With r²SCAN on r²SCAN+rVV10 geometries, we obtain for a surface Mo atom (bonded to O and 10 Mo, and to Cl of the adsorbate; 1.1 Å below the adsorbate-free surface's top heavy atom; one of 3 alike) beside intact adsorbed WCl5 on 0.5 ML O(3-fold hollow)/Mo(110)-(2×1) (adsorbed at a surface density of 0.89 × 10¹⁴ per cm²) (remark: partly dissociated, with a bond stretched by over 18%; at best metastable, as a reacted form is lower; may include a change of magnetic state) a Q<sub>Bader</sub> of Mo (final state, incl. core-hole charge) of 0.02 e. With r²SCAN on r²SCAN+rVV10 geometries, we obtain for a Mo atom (bonded to O and 4 Cl, and to N and Ta of the surface) of intact adsorbed MoOCl4 on distorted, bare (100) slab of cubic TaN (adsorbed at a surface density of 0.65 × 10¹⁴ per cm²) (remark: the thin slab distorts; the surface is metastable, as it has a lower form; partly dissociated, with a bond stretched by over 18%; at best metastable, as a reacted form is lower) a Bader charge on Mo in the ground state of 1.44 e, a Q<sub>Bader</sub> of Mo (final state, incl. core-hole charge) of 1.06 e and an increase in the adsorbate's Bader electron population with the core hole (an overestimate of the charge transfer) of 1.18. With DFT-r2SCAN, we obtain for a single Mo interstitial in low-density amorphous SiO<sub>2</sub> (total cell charge +1, mean over cells of the lowest-energy site) (remark: the glass is a bond-switching model) a Bader charge on the Mo atom of 0.88 e and a N↑ − N↓ of 5 Bohr magnetons. Calculations on molybdenum hopping between interstitial positions in ditantalum nitride (#162) with DFT-r2SCAN yield a net atomic charge of Mo from Bader analysis, lowest-energy state of -0.88 e. With DFT-r2SCAN, we obtain for an extra Mo atom in amorphous WO3 (charge +6, mean over cells) (remark: a learned potential made the glass; a saddle is unconfirmed) a Bader net charge q<sub>B</sub> of Mo at the top of the migration barrier of 2.70 e, a net spin moment at the transition state of migration of 0.0 Bohr magnetons, a distance from Mo to its nearest atom at the transition state of migration of 1.67 Å and a distortion energy of the amorphous matrix at the saddle point for migration of 15.13 eV. Calculations on an extra Mo atom in amorphous MgAl2O4 (charge +4, mean over cells' lowest sites) with DFT-r2SCAN (remark: a learned potential made the glass) yield a Bader charge on the Mo atom of 2.30 e and a N↑ − N↓ of 2 Bohr magnetons.